[LDA] 2H-VS2 (P63/mmc) (remark: doubtful: it includes the strain energy of another functional's geometry): formation enthalpy = -1.13 eV per atom
[PBE] ordered Mo0.5W0.5O2 (Pc) (remark: doubtful: it includes the strain energy of another functional's geometry): formation enthalpy = -1.95 eV per atom